Relaxed structures from a DFT study of interstitial C near the interface of nitrided SiO2 on the polar faces of 4H-SiC

They can include metastable forms and reference structures, such as a clean host or a free molecule. Learned potentials proposed many of the starting structures, and made any amorphous part.

A periodic cell (C84H3N13O62Si122, charge +2), relaxed in HSE06:
284
Lattice="11.0972 0 0 -0.4268 11.089 0 -0.4669 -0.38 26.8402" pbc="T T T"
C 7.999 0.706 0.551
C 2.039 2.065 0.724
C 3.298 7.295 0.693
C 0.215 7.95 0.685
C 10.14 2.944 0.811
C 6.35 6.521 0.754
N 5.019 1.384 0.938
C 1.226 5.064 0.878
N 8.387 8.79 0.898
N 5.419 9.572 0.88
N 10.554 10.974 0.912
N 7.108 3.617 0.986
N 4.207 4.291 0.99
N 9.26 5.829 1.027
N 2.462 10.254 0.957
Si 7.118 10.012 1.249
Si 9.74 1.139 1.307
Si 6.695 1.911 1.347
Si 5.04 7.857 1.278
Si 2.002 8.554 1.327
Si 10.058 9.291 1.294
Si 1.588 0.329 1.356
Si 3.77 2.596 1.361
Si 0.776 3.336 1.428
Si 8.788 4.141 1.436
Si 5.855 4.785 1.44
Si 2.958 5.521 1.428
Si 8.059 7.081 1.405
Si 4.152 10.764 1.359
Si -0.149 6.254 1.471
C 9.696 1.138 3.218
C 6.725 1.868 3.241
C 5.007 7.775 3.199
C 2.003 8.5 3.231
C 10.138 9.241 3.214
C 7.148 10.03 3.182
C 1.589 0.383 3.253
C 3.725 2.599 3.263
C 0.758 3.34 3.301
C 8.844 4.094 3.31
C 5.868 4.833 3.312
C 2.895 5.568 3.302
C -0.109 6.292 3.328
C 7.991 7.062 3.287
C 4.159 10.739 3.251
Si 6.304 0.149 3.847
Si 3.725 9.006 3.84
Si 8.854 10.49 3.835
Si 3.3 0.878 3.87
Si 0.309 1.612 3.872
Si 8.422 2.36 3.881
Si 5.439 3.095 3.891
Si 2.465 3.834 3.909
Si 10.559 4.565 3.92
Si 7.569 5.334 3.919
Si 4.595 6.068 3.9
Si 1.602 6.787 3.896
Si 9.7 7.543 3.902
Si 6.711 8.303 3.85
Si 0.733 9.742 3.857
C 6.322 0.151 5.742
C 3.307 0.88 5.771
C 0.309 1.618 5.773
C 8.43 2.359 5.782
C 5.443 3.097 5.791
C 2.458 3.838 5.803
C 10.561 4.574 5.809
C 7.567 5.33 5.808
C 4.589 6.067 5.797
C 1.597 6.787 5.796
C 9.699 7.542 5.799
C 6.706 8.288 5.771
C 3.728 9.008 5.754
C 0.74 9.74 5.766
C 8.857 10.484 5.752
Si 1.588 0.385 6.343
Si 4.198 10.745 6.311
Si 9.701 1.115 6.379
Si 6.728 1.869 6.389
Si 3.737 2.606 6.396
Si 0.747 3.341 6.402
Si 8.845 4.091 6.395
Si 5.862 4.828 6.411
Si 2.887 5.565 6.407
Si -0.12 6.307 6.4
Si 7.987 7.054 6.408
Si 5.006 7.786 6.399
Si 2.021 8.506 6.365
Si 10.131 9.262 6.398
Si 7.152 10.003 6.38
C 4.228 10.753 8.189
C 1.596 0.375 8.253
C 9.707 1.108 8.272
C 6.728 1.873 8.292
C 3.735 2.606 8.296
C 0.744 3.335 8.302
C 8.836 4.096 8.277
C 5.85 4.826 8.311
C 2.881 5.568 8.302
C -0.122 6.314 8.29
C 7.986 7.05 8.314
C 4.996 7.781 8.311
C 2.021 8.511 8.298
C 10.134 9.265 8.314
C 7.151 10 8.289
Si 2.52 10.26 8.614
Si -0.109 -0.101 8.924
Si 7.998 0.635 8.915
Si 5.024 1.383 8.888
Si 2.038 2.079 8.888
Si 10.094 2.844 8.859
Si 7.139 3.604 8.921
Si 4.148 4.331 8.943
Si 1.166 5.096 8.888
Si 9.27 5.809 8.924
Si 6.276 6.548 8.938
Si 3.294 7.28 8.948
Si 0.297 8.024 8.937
Si 8.422 8.772 8.93
Si 5.452 9.498 8.897
C 2.782 10.345 10.472
C 10.069 2.839 10.716
C 7.966 0.637 10.823
C 5 1.394 10.809
C 2.025 2.046 10.775
C 7.128 3.609 10.823
C 1.153 5.104 10.762
C 9.246 5.795 10.834
C 6.254 6.547 10.841
C 8.409 8.774 10.833
C 5.437 9.471 10.823
C -0.164 -0.09 10.853
C 4.134 4.321 10.86
C 3.254 7.275 10.882
C 0.228 7.988 10.864
Si 0.706 3.344 11.159
C 1.912 10.107 11.342
Si 9.653 1.168 11.446
Si 6.711 1.901 11.441
Si 8.847 4.064 11.443
Si 7.971 7.045 11.443
Si 3.689 2.602 11.478
Si 5.852 4.823 11.485
Si 2.833 5.511 11.51
Si -0.165 6.232 11.507
Si 4.976 7.746 11.511
Si 10.087 9.274 11.502
Si 7.143 9.998 11.456
Si 4.368 10.795 11.504
Si 1.337 0.58 11.716
Si 1.862 8.227 11.658
C 0.705 3.307 12.889
C 9.695 1.173 13.346
C 6.656 1.883 13.306
C 7.981 7.057 13.304
C 7.088 10.008 13.339
C 4.1 10.701 13.342
C 3.666 2.607 13.379
C 8.877 4.045 13.359
C 5.887 4.827 13.395
C 2.803 5.486 13.446
C 4.951 7.715 13.424
C 10.093 9.308 13.404
C -0.151 6.24 13.458
C 1.932 8.423 13.472
C 1.528 0.443 13.617
Si 8.373 2.359 13.941
Si 2.184 3.726 13.902
Si -0.409 4.383 13.912
Si 7.644 5.33 13.935
Si 6.246 0.165 13.968
Si 3.312 0.902 14.035
Si 0.293 1.87 13.985
Si 5.403 3.129 14.008
Si 9.652 7.573 13.984
Si 6.686 8.259 13.981
Si 3.667 8.953 13.961
Si 8.777 10.554 13.963
Si 4.538 5.946 14.075
Si 0.676 9.721 14.143
Si 1.537 6.674 14.168
C 0.698 3.334 15.213
O 7.947 5.45 15.538
H 6.696 8.268 15.459
O 3.639 0.96 15.637
O 8.365 2.187 15.571
O 3.456 8.944 15.573
O 8.527 10.74 15.586
N 6.283 0.412 15.691
O 4.535 5.667 15.702
N 9.487 7.769 15.686
N 5.359 3.105 15.757
N 1.616 6.76 15.914
N 0.715 9.399 15.858
Si 7.904 0.753 16.216
Si 5.048 1.472 16.315
H 0.683 3.322 16.3
Si 2.115 8.412 16.336
Si 8.968 6.312 16.456
O 10.338 5.434 16.712
Si 10.449 8.758 16.742
Si 5.002 4.495 16.761
Si 0.583 6.232 17.233
O 6.115 5.179 17.717
O 0.005 7.665 17.749
O 7.882 0.866 17.783
O 3.908 3.922 17.841
O 8.196 6.776 17.757
O 2.581 8.4 17.848
O 9.75 9.689 17.846
O 4.898 1.522 17.918
O 1.139 5.633 18.641
Si 6.859 6.349 18.554
O 5.939 7.668 18.714
O 0.271 0.647 18.824
Si 3.98 2.583 18.775
O 2.503 1.97 18.945
Si 10.001 10.477 19.239
Si 7.6 0.376 19.296
O 6.012 10.331 19.323
Si 2.454 8.844 19.389
O 2.053 10.407 19.368
Si 1.71 0.73 19.57
O 8.987 -0.246 19.784
Si 5.521 8.834 19.765
O 7.437 5.803 19.944
O 3.932 8.772 20.011
O 7.392 1.725 20.144
O 10.135 6.2 20.135
Si 0.671 6.361 20.064
O 1.413 7.823 20.103
O 4.6 2.791 20.233
O -0.386 9.825 20.575
Si 8.799 5.501 20.769
O 8.914 3.875 20.858
O 1.417 0.869 21.165
O 6.215 8.457 21.16
Si 7.902 2.702 21.346
O 1.19 5.644 21.417
Si 5.116 2.615 21.756
Si 0.207 10.691 21.841
O 6.533 3.387 21.894
O 5.431 1.079 22.178
O 8.571 6.108 22.235
O 7.618 10.411 22.162
O 8.626 1.832 22.504
Si 6.618 9.205 22.517
O 10.528 0.077 22.778
O 3.978 3.13 22.759
O 1.26 9.928 22.805
Si 8.97 0.331 23.004
Si 1.296 5.774 23.019
O 5.337 9.82 23.274
O 7.35 8.152 23.45
Si 7.733 6.601 23.502
O 2.352 6.911 23.458
Si 5.287 0.24 23.553
O 1.83 4.367 23.57
O 6.399 5.704 23.684
O -0.091 6.127 23.754
O 3.73 0.211 23.894
Si 3.189 3.666 24.049
Si 2.036 10.359 24.167
O 8.622 0.016 24.57
O 4.589 7.32 24.71
O 6.144 0.876 24.796
O 4.201 4.684 24.792
Si 5.296 5.864 24.837
O 8.639 6.532 24.82
Si 2.994 7.524 24.795
O 2.553 9.051 24.936
O 1.514 0.136 25.142
O 2.663 2.537 25.084
Si 10.127 6.053 25.106
O -0.04 2.171 25.226
O 8.284 2.369 25.365
Si 7.609 0.872 25.51
O 9.99 4.477 25.492
Si 1.436 1.659 25.682
Si 9.746 2.917 25.828
O 2.539 6.713 26.138
O -0.291 7.142 26.14
O 6.122 5.866 26.222
H 0.796 4.691 26.629

A periodic cell (C84H3N13O62Si122, charge +1, net moment 1 μB), relaxed in HSE06:
284
Lattice="11.0972 0 0 -0.4268 11.089 0 -0.4669 -0.38 26.8402" pbc="T T T"
C 7.979 0.707 0.548
C 2.017 2.067 0.729
C 3.276 7.298 0.696
C 0.194 7.954 0.685
C 10.118 2.947 0.811
C 6.326 6.528 0.759
N 4.994 1.384 0.937
C 1.203 5.066 0.876
N 8.361 8.794 0.901
N 5.393 9.574 0.882
N 10.532 10.977 0.911
N 7.081 3.617 0.982
N 4.181 4.292 0.99
N 9.235 5.833 1.022
N 2.438 10.257 0.957
Si 9.718 1.141 1.314
Si 5.013 7.863 1.293
Si 1.98 8.557 1.336
Si 10.033 9.295 1.3
Si 7.091 10.015 1.26
Si 1.564 0.33 1.367
Si 6.67 1.91 1.35
Si 3.747 2.596 1.371
Si 0.753 3.34 1.432
Si 8.761 4.145 1.435
Si 5.829 4.787 1.441
Si 2.934 5.525 1.432
Si 8.033 7.086 1.411
Si 4.127 10.766 1.37
Si -0.173 6.258 1.471
C 9.668 1.142 3.218
C 6.696 1.864 3.242
C 4.978 7.782 3.208
C 1.978 8.504 3.234
C 10.111 9.246 3.213
C 7.114 10.037 3.19
C 1.564 0.386 3.255
C 3.7 2.6 3.266
C 0.731 3.343 3.299
C 8.814 4.098 3.302
C 5.841 4.84 3.308
C 2.869 5.574 3.3
C -0.134 6.297 3.321
C 7.962 7.066 3.286
C 4.128 10.741 3.257
Si 8.821 10.494 3.84
Si 6.263 0.15 3.875
Si 3.273 0.877 3.887
Si 0.284 1.613 3.878
Si 8.39 2.363 3.882
Si 5.416 3.1 3.891
Si 2.44 3.84 3.908
Si 10.529 4.572 3.914
Si 7.541 5.339 3.92
Si 4.569 6.073 3.907
Si 1.576 6.793 3.905
Si 9.673 7.544 3.9
Si 6.683 8.308 3.861
Si 3.695 9.014 3.863
Si 0.707 9.745 3.867
C 8.817 10.487 5.748
C 6.262 0.148 5.779
C 3.276 0.882 5.782
C 0.282 1.617 5.77
C 8.39 2.364 5.775
C 5.423 3.106 5.78
C 2.433 3.845 5.793
C 10.526 4.582 5.792
C 7.538 5.336 5.804
C 4.563 6.074 5.799
C 1.57 6.796 5.796
C 9.668 7.54 5.785
C 6.676 8.293 5.774
C 3.695 9.013 5.773
C 0.709 9.742 5.766
Si 1.565 0.378 6.372
Si 9.665 1.123 6.365
Si 6.689 1.87 6.406
Si 3.722 2.613 6.383
Si 0.712 3.352 6.376
Si 8.813 4.095 6.393
Si 5.835 4.834 6.415
Si 2.859 5.572 6.41
Si -0.147 6.312 6.397
Si 7.959 7.06 6.41
Si 4.977 7.795 6.415
Si 1.99 8.517 6.402
Si 10.096 9.258 6.383
Si 7.111 10.007 6.399
Si 4.13 10.739 6.395
C 9.655 1.123 8.241
C 1.564 0.378 8.264
C 6.684 1.873 8.305
C 3.733 2.62 8.258
C 0.707 3.362 8.254
C 8.806 4.1 8.272
C 5.829 4.833 8.311
C 2.86 5.571 8.299
C -0.153 6.32 8.283
C 7.96 7.055 8.31
C 4.972 7.791 8.317
C 1.986 8.512 8.304
C 10.094 9.255 8.274
C 7.107 10.004 8.304
C 4.13 10.739 8.298
Si 10.924 -0.107 8.849
Si 2.025 2.131 8.794
Si 10.074 2.849 8.838
Si 7.962 0.641 8.921
Si 4.975 1.377 8.931
Si 7.111 3.603 8.925
Si 4.128 4.335 8.942
Si 1.142 5.107 8.877
Si 9.247 5.816 8.919
Si 6.252 6.558 8.94
Si 0.273 8.033 8.931
Si 8.392 8.78 8.931
Si 2.43 10.228 8.897
Si 3.269 7.289 8.954
Si 5.402 9.507 8.95
C 2.043 2.144 10.632
C -0.175 -0.103 10.731
C 10.071 2.845 10.697
C 7.967 0.645 10.828
C 4.968 1.375 10.845
C 7.118 3.605 10.825
C 1.142 5.114 10.753
C 9.252 5.812 10.826
C 6.254 6.558 10.841
C 8.401 8.79 10.838
C 2.419 10.225 10.817
C 4.126 4.329 10.865
C 3.254 7.286 10.874
C 0.263 8.029 10.852
C 5.388 9.504 10.867
Si 1.55 0.44 11.096
Si 0.713 3.34 11.124
Si 9.694 1.151 11.399
Si 6.681 1.884 11.439
Si 8.846 4.073 11.415
Si 7.972 7.057 11.431
Si 3.681 2.598 11.474
Si 5.846 4.831 11.471
Si 2.826 5.548 11.485
Si -0.141 6.289 11.47
Si 4.965 7.764 11.499
Si 1.955 8.51 11.495
Si 10.113 9.29 11.462
Si 7.104 10.011 11.457
Si 4.112 10.748 11.492
C 1.603 0.591 12.865
C 0.744 3.288 12.866
C 9.723 1.16 13.314
C 6.675 1.888 13.316
C 8.895 4.051 13.336
C 7.986 7.062 13.3
C 3.671 2.601 13.431
C 5.893 4.837 13.383
C 2.811 5.501 13.424
C -0.14 6.255 13.429
C 4.951 7.727 13.424
C 1.944 8.498 13.406
C 10.121 9.318 13.404
C 7.109 10.014 13.351
C 4.115 10.722 13.419
Si 8.397 2.361 13.913
Si 2.206 3.744 13.894
Si -0.393 4.408 13.861
Si 7.649 5.331 13.913
Si 6.274 0.168 13.979
Si 0.235 1.913 13.995
Si 5.435 3.144 14.013
Si 9.657 7.57 13.97
Si 6.687 8.265 13.976
Si 3.669 8.973 13.975
Si 8.807 10.546 13.952
Si 4.543 5.962 14.057
Si 1.552 6.708 14.102
C 1.617 0.388 14.174
Si 3.437 0.921 14.227
Si 0.667 9.612 14.254
C 0.712 3.365 15.19
O 8.473 2.19 15.549
O 7.938 5.422 15.526
H 6.707 8.263 15.455
O 3.459 8.882 15.593
O 8.632 10.736 15.588
N 6.403 0.432 15.715
O 4.539 5.668 15.691
N 9.5 7.724 15.686
O 3.813 1.018 15.806
N 5.48 3.146 15.769
N 1.619 6.697 15.884
N 0.729 9.276 15.944
Si 8.022 0.76 16.208
H 0.678 3.33 16.276
Si 5.243 1.53 16.387
Si 8.981 6.258 16.433
Si 2.147 8.309 16.359
Si 5.028 4.514 16.749
O 10.345 5.367 16.683
Si 10.448 8.668 16.791
Si 0.593 6.157 17.21
O 6.11 5.203 17.736
O 8.005 0.89 17.78
O 3.926 3.911 17.815
O 8.245 6.718 17.759
O -0.008 7.56 17.786
O 2.628 8.249 17.868
O 9.749 9.61 17.892
O 5.118 1.613 17.997
Si 6.891 6.355 18.55
O 1.145 5.562 18.633
O 6.007 7.702 18.683
O 0.331 0.59 18.785
Si 4.053 2.593 18.773
O 2.615 1.873 18.883
Si 10.035 10.451 19.242
Si 7.659 0.402 19.28
O 2.083 10.324 19.318
O 6.072 10.35 19.298
Si 2.504 8.769 19.381
Si 1.78 0.665 19.517
Si 5.578 8.854 19.739
O 9.042 -0.207 19.805
O 7.442 5.818 19.956
Si 0.687 6.316 20.05
O 3.99 8.763 19.998
O 7.412 1.738 20.141
O 10.148 6.188 20.142
O 1.46 7.765 20.114
O 4.575 2.86 20.261
O -0.356 9.804 20.581
Si 8.806 5.509 20.776
O 8.919 3.884 20.868
O 1.486 0.832 21.112
O 6.277 8.475 21.132
Si 7.908 2.709 21.351
O 1.187 5.603 21.417
Si 5.113 2.637 21.767
Si 0.24 10.696 21.824
O 6.54 3.391 21.903
O 5.419 1.091 22.159
O 8.569 6.12 22.239
O 7.657 10.414 22.174
O 8.632 1.842 22.51
Si 6.642 9.215 22.503
O 10.562 0.123 22.746
O 3.988 3.136 22.791
O 1.272 9.932 22.808
Si 9.002 0.347 23.008
Si 1.285 5.766 23.018
O 5.339 9.826 23.224
Si 5.292 0.241 23.531
Si 7.726 6.605 23.506
O 2.328 6.916 23.454
O 7.34 8.156 23.454
O 1.829 4.369 23.586
O 6.392 5.708 23.685
O -0.104 6.118 23.75
O 3.74 0.211 23.896
Si 3.186 3.671 24.072
Si 2.041 10.367 24.173
O 8.657 0.029 24.575
O 4.573 7.325 24.68
O 6.162 0.861 24.768
O 4.196 4.693 24.81
Si 5.286 5.878 24.838
O 8.632 6.537 24.821
Si 2.978 7.526 24.792
O 2.548 9.055 24.938
O 1.512 0.146 25.135
O 2.655 2.539 25.097
Si 10.119 6.054 25.108
O -0.051 2.175 25.226
O 8.273 2.373 25.36
Si 7.616 0.868 25.509
O 9.975 4.478 25.487
Si 1.423 1.663 25.693
Si 9.733 2.919 25.833
O 2.534 6.716 26.135
O -0.301 7.147 26.136
O 6.107 5.9 26.221
H 0.778 4.691 26.627

A periodic cell (C84H3N13O62Si122, net moment 2 μB), relaxed in HSE06:
284
Lattice="11.0972 0 0 -0.4268 11.089 0 -0.4669 -0.38 26.8402" pbc="T T T"
C 7.984 0.705 0.546
C 2.022 2.064 0.726
C 3.281 7.295 0.695
C 0.198 7.95 0.683
C 10.123 2.944 0.81
C 6.329 6.525 0.758
N 4.999 1.382 0.933
C 1.208 5.064 0.873
N 8.366 8.791 0.898
N 5.398 9.57 0.879
N 10.537 10.974 0.908
N 7.087 3.615 0.98
N 4.187 4.289 0.986
N 9.24 5.83 1.018
N 2.443 10.253 0.952
Si 9.723 1.138 1.315
Si 5.019 7.859 1.295
Si 1.985 8.554 1.336
Si 10.038 9.291 1.302
Si 7.096 10.011 1.262
Si 1.57 0.327 1.367
Si 6.675 1.908 1.353
Si 3.754 2.594 1.372
Si 0.758 3.338 1.434
Si 8.766 4.143 1.438
Si 5.835 4.784 1.444
Si 2.939 5.521 1.433
Si 8.038 7.082 1.412
Si 4.132 10.762 1.371
Si -0.168 6.254 1.471
C 9.674 1.139 3.215
C 6.703 1.862 3.24
C 4.985 7.778 3.206
C 1.984 8.5 3.23
C 10.116 9.242 3.211
C 7.121 10.034 3.186
C 1.57 0.383 3.251
C 3.706 2.597 3.263
C 0.738 3.34 3.296
C 8.82 4.095 3.302
C 5.847 4.836 3.307
C 2.875 5.569 3.297
C -0.129 6.292 3.318
C 7.968 7.063 3.284
C 4.135 10.738 3.254
Si 8.828 10.491 3.843
Si 6.271 0.147 3.876
Si 3.28 0.874 3.888
Si 0.291 1.61 3.88
Si 8.396 2.36 3.886
Si 5.421 3.096 3.896
Si 2.446 3.836 3.912
Si 10.536 4.568 3.919
Si 7.547 5.335 3.925
Si 4.574 6.069 3.911
Si 1.581 6.788 3.905
Si 9.679 7.54 3.902
Si 6.689 8.304 3.864
Si 3.702 9.01 3.863
Si 0.713 9.741 3.868
C 8.825 10.484 5.746
C 6.273 0.145 5.772
C 3.284 0.878 5.776
C 0.289 1.613 5.766
C 8.397 2.361 5.774
C 5.429 3.101 5.78
C 2.439 3.84 5.791
C 10.533 4.577 5.793
C 7.545 5.332 5.805
C 4.569 6.07 5.798
C 1.576 6.788 5.79
C 9.675 7.536 5.784
C 6.684 8.289 5.772
C 3.702 9.008 5.767
C 0.717 9.737 5.76
Si 1.572 0.374 6.375
Si 9.673 1.121 6.371
Si 6.697 1.866 6.411
Si 3.727 2.607 6.39
Si 0.72 3.346 6.386
Si 8.82 4.091 6.401
Si 5.841 4.83 6.421
Si 2.865 5.566 6.415
Si -0.139 6.308 6.404
Si 7.967 7.057 6.416
Si 4.983 7.792 6.419
Si 1.997 8.509 6.4
Si 10.104 9.255 6.387
Si 7.12 10.005 6.404
Si 4.141 10.736 6.392
C 9.665 1.121 8.24
C 1.575 0.37 8.253
C 6.692 1.869 8.305
C 3.737 2.614 8.26
C 0.716 3.354 8.256
C 8.815 4.096 8.274
C 5.835 4.829 8.312
C 2.865 5.565 8.299
C -0.144 6.315 8.284
C 7.967 7.053 8.31
C 4.98 7.787 8.314
C 1.994 8.502 8.286
C 10.102 9.252 8.27
C 7.118 10.002 8.302
C 4.146 10.737 8.28
Si 2.029 2.118 8.813
Si 10.936 -0.109 8.857
Si 7.974 0.639 8.93
Si 4.982 1.372 8.934
Si 10.084 2.845 8.851
Si 7.118 3.6 8.932
Si 4.132 4.328 8.95
Si 1.148 5.098 8.89
Si 9.255 5.813 8.926
Si 6.259 6.555 8.945
Si 0.282 8.032 8.935
Si 8.403 8.779 8.938
Si 2.448 10.216 8.881
Si 3.274 7.285 8.956
Si 5.41 9.506 8.951
C 2.044 2.119 10.648
C -0.168 -0.105 10.723
C 10.079 2.844 10.705
C 7.981 0.647 10.832
C 4.972 1.372 10.843
C 7.124 3.605 10.826
C 1.146 5.102 10.76
C 9.258 5.812 10.827
C 6.259 6.556 10.841
C 0.271 8.031 10.849
C 8.41 8.79 10.838
C 2.449 10.203 10.755
C 4.129 4.324 10.866
C 3.259 7.281 10.87
C 5.399 9.503 10.863
Si 1.576 0.392 11.134
Si 0.722 3.322 11.162
Si 9.716 1.152 11.423
Si 6.686 1.881 11.442
Si 8.854 4.073 11.426
Si 7.978 7.059 11.435
Si 3.674 2.59 11.483
Si 5.848 4.828 11.474
Si 2.829 5.547 11.49
Si -0.133 6.292 11.476
Si 4.969 7.765 11.498
Si 1.965 8.522 11.491
Si 10.125 9.299 11.473
Si 7.112 10.014 11.459
Si 4.106 10.741 11.483
C 1.587 0.353 12.859
C 0.736 3.284 12.9
C 9.738 1.179 13.331
C 6.674 1.894 13.316
C 8.894 4.063 13.342
C 7.989 7.069 13.302
C 7.107 10.024 13.349
C 3.654 2.603 13.431
C 5.888 4.839 13.383
C 2.811 5.515 13.423
C -0.141 6.272 13.421
C 4.955 7.733 13.42
C 1.946 8.516 13.405
C 10.125 9.331 13.411
C 4.095 10.728 13.415
Si 8.407 2.366 13.913
Si 2.19 3.762 13.911
Si -0.386 4.421 13.873
Si 7.647 5.337 13.914
Si 8.813 10.565 13.95
Si 6.257 0.173 13.969
Si 5.419 3.139 14.004
Si 9.666 7.59 13.967
Si 6.689 8.275 13.97
Si 3.665 8.981 13.969
Si 0.292 1.918 14.077
Si 4.54 5.97 14.051
Si 1.548 6.726 14.093
C 1.534 0.472 14.243
Si 3.362 0.915 14.216
Si 0.695 9.701 14.244
C 0.679 3.456 15.221
O 7.92 5.439 15.531
H 6.707 8.27 15.45
O 8.45 2.2 15.554
O 3.465 8.87 15.591
O 8.616 10.741 15.589
N 6.385 0.431 15.71
O 4.54 5.676 15.69
N 9.499 7.734 15.688
O 3.792 1.015 15.793
N 5.463 3.145 15.765
N 1.607 6.699 15.883
N 0.733 9.278 15.943
Si 8.004 0.765 16.196
H 0.651 3.481 16.306
Si 2.14 8.314 16.348
Si 5.217 1.525 16.367
Si 8.96 6.282 16.435
Si 5.019 4.513 16.738
O 10.307 5.387 16.728
Si 10.46 8.677 16.78
Si 0.578 6.166 17.202
O 6.097 5.196 17.74
O 7.989 0.886 17.775
O 3.918 3.916 17.815
O 8.207 6.757 17.752
O -0.007 7.572 17.793
O 2.631 8.249 17.862
O 9.752 9.616 17.887
O 5.098 1.606 17.984
Si 6.868 6.36 18.542
O 1.139 5.569 18.629
O 5.964 7.692 18.698
O 0.304 0.611 18.802
Si 4.042 2.592 18.757
O 2.598 1.883 18.885
Si 10.02 10.454 19.236
Si 7.644 0.396 19.267
O 2.055 10.329 19.3
O 6.054 10.348 19.299
Si 2.487 8.776 19.366
Si 1.763 0.674 19.51
Si 5.551 8.857 19.742
O 9.022 -0.22 19.801
O 7.433 5.822 19.948
Si 0.677 6.325 20.034
O 3.964 8.785 20.01
O 7.402 1.73 20.137
O 10.138 6.192 20.139
O 1.449 7.774 20.114
O 4.568 2.848 20.253
O -0.37 9.81 20.581
Si 8.796 5.509 20.762
O 8.909 3.882 20.855
O 1.487 0.833 21.113
O 6.253 8.479 21.137
Si 7.9 2.706 21.339
O 1.177 5.612 21.408
Si 5.107 2.63 21.755
Si 0.235 10.699 21.819
O 6.533 3.388 21.895
O 5.418 1.087 22.16
O 8.564 6.108 22.233
O 7.657 10.408 22.176
O 8.624 1.842 22.503
Si 6.637 9.213 22.503
O 10.56 0.13 22.746
O 3.985 3.131 22.784
O 1.264 9.934 22.807
Si 8.998 0.348 23.003
Si 1.281 5.767 23.006
O 5.345 9.829 23.24
O 2.325 6.914 23.45
O 7.338 8.149 23.446
Si 5.292 0.244 23.535
Si 7.725 6.598 23.499
O 1.826 4.369 23.571
O 6.391 5.702 23.684
O -0.106 6.117 23.747
O 3.739 0.21 23.896
Si 3.182 3.67 24.061
Si 2.038 10.366 24.168
O 8.653 0.032 24.57
O 4.572 7.323 24.67
O 6.161 0.869 24.771
O 4.191 4.692 24.8
Si 5.284 5.875 24.835
O 8.631 6.532 24.815
Si 2.977 7.523 24.787
O 2.547 9.052 24.93
O 1.513 0.145 25.133
O 2.651 2.54 25.088
Si 10.119 6.052 25.106
O -0.049 2.173 25.225
O 8.276 2.373 25.359
Si 7.616 0.869 25.511
O 9.978 4.475 25.483
Si 1.424 1.661 25.693
Si 9.736 2.917 25.835
O 2.538 6.715 26.131
O -0.301 7.146 26.132
O 6.102 5.897 26.218
H 0.783 4.689 26.624
